LaAl2Si2 [P-3m1], +3% biaxial strain in the (0001) plane | HSE06 hybrid DFT | mean density of states in a window of roughly ±0.2 eV centred on E_F: 0.308 states/eV per atom | total energy per atom referenced to zero strain: 15.41 meV per atom | average in-plane stress (tensile positive): 3.601 GPa
ordered SnSi1.5Ge0.5C2 [R3m], pressure: 3 GPa | DFT-LDA | cell volume per atom: 13.6 A^3/atom
Co-Ag-Ga compound Co2AgGa2 [P-3m1] | PET-OMat-S (machine-learned potential) | modulus of rigidity (Hill average): 33.50 GPa | Young's modulus (Voigt–Reuss–Hill average): 91.57 GPa | elastic tensor component C11: 155.7 GPa | elastic tensor component C12: 109.6 GPa | elastic tensor component C13: 58.94 GPa | elastic tensor component C33: 270.4 GPa
magnesium beryllium selenide MgBeSe2 [Cm] | r2SCAN meta-GGA | cell volume per atom: 21.4 A^3/atom
magnesium orthovanadate [Cmce], (001) plane strained biaxially by +1% | r2SCAN meta-GGA | cell volume per atom: 11.1 A^3/atom
Cs2KMoCl6 [Fm-3m] | PBEsol+DMFT | computed E_gap: 2.29 eV
Ba4BiTe2Br [I4/mmm] | PET-OMat-S (machine-learned potential) | elastic tensor component C44: 9.44 GPa | Poisson's ratio (Voigt–Reuss–Hill average): 0.258 | polycrystalline P-wave velocity: 2.923 km/s | polycrystalline transverse sound velocity: 1.668 km/s | Debye temperature Θ_D from the average sound velocity: 155.9 K
magnesium hafnium nitride MgHfN2 [P3m1] | HSE06 hybrid DFT | minimum optical phonon frequency ω_min at the Γ point (imaginary modes negative): 146.2 cm^-1
ordered AlP0.25As0.75 [Pmm2], uniaxial [001] strain of -4.5% | GGA-PBEsol | total energy per atom referenced to zero strain: 9.789 meV per atom | tension-positive uniaxial stress: -2.912 GPa
AuCuGa2Te3Se [Cm] | PET-MAD-S 1.6+D3(BJ) (machine-learned potential) | compression modulus: 58 GPa
hafnium titanium platinum sulfide HfTiPtS6 [P3m1] | r2SCAN+rVV10+SOC | conduction-band effective mass: 0.95 m₀
Ba-Pt-Al compound Ba2PtAl2 [R-3m] | GGA-PBEsol | computed E_gap: 0.00 eV
ScRuGa5 [P4/mmm] | r2SCAN meta-GGA | minimum optical phonon frequency ω_min at the Γ point (imaginary modes negative): 90.97 cm^-1
sodium rubidium thallium iodide NaRb2TlI6 [R-3] | r2SCAN meta-GGA | cell volume per atom: 43.9 A^3/atom
KAgSnCl6 [P312] | PET-OMat-S (machine-learned potential) (remark: without LO-TO splitting) | ω_max(Γ): 274 cm^-1
Hg3SSe2 [Cmc2_1] | Stillinger-Weber (force field) | cell volume per atom: 27.1 A^3/atom
zirconium titanium niobium nitride ZrTiNbN3 [P3m1] | MACE-MPA-0 (machine-learned potential) | modulus of rigidity (Hill average): 115.0 GPa | Young's modulus (Voigt–Reuss–Hill average): 301.8 GPa | elastic tensor component C11: 411.6 GPa | elastic tensor component C12: 180.2 GPa | elastic tensor component C13: 215.8 GPa | elastic tensor component C33: 371.7 GPa
Mg-Ag-Cu compound MgAg2Cu [I4/mmm], (110) plane strained biaxially by -2.4% | DFT-LDA | computed E_gap: 0.00 eV
TiPdGeSi [Pmn2_1] | r2SCAN meta-GGA | mean density of states in a window of roughly ±0.2 eV centred on E_F: 0.444 states/eV per atom | modulus of rigidity (Hill average): 57.57 GPa | Young's modulus (Voigt–Reuss–Hill average): 150.8 GPa | Poisson's ratio (Voigt–Reuss–Hill average): 0.310 | polycrystalline P-wave velocity: 5.627 km/s | polycrystalline transverse sound velocity: 2.952 km/s
Ti-Ta-Nb compound TiTa2Nb3 [P4/mmm], uniaxial [110] strain of -1.5% | CHGNet 0.3.0 (machine-learned potential) | cell volume per atom: 18.2 A^3/atom
Zr-Co-Ni-Zn compound Zr3CoNi2Zn3 [P-62m] | HSE06 hybrid DFT | formation enthalpy: -0.34 eV/atom
ordered ZrIn0.5Al0.5 [P4/mmm], (100) plane strained biaxially by -0.5% | PET-MAD-S 1.6 (machine-learned potential) (remark: without LO-TO splitting) | ω_max(Γ): 310 cm^-1
AlB2-type ScZn2 | PET-OMat-S (machine-learned potential) | minimum optical phonon frequency ω_min at the Γ point (imaginary modes negative): 108.3 cm^-1
Ge5S2Se2Te [R3m] | DFT-LDA (remark: doubtful: it relaxed to a cell whose proportions differ from the given one's by over 8%) | computed E_gap: 0.26 eV